At the DFT (LDA) level, a SnSi2Ge3(100) slab (I-4m2) (4.1 Å slab, dangling bonds saturated with H) shows an electron affinity of 3.19 eV. According to HSE06@PBE, a ZnMgO2(010) slab (Pmc21) (17.0 Å thick film) has an electron affinity of 4.09 eV.